Simulation summary

CNO₂Sc₄ (I4/mmm) / SevenNet-0 (machine-learned potential) / formation energy per atom -2.2 eV/atom
(101̄1) hexagonal diamond silicon surface, H-terminated 13.2 Å slab / HSE12s / CBM depth below vacuum 3.6 eV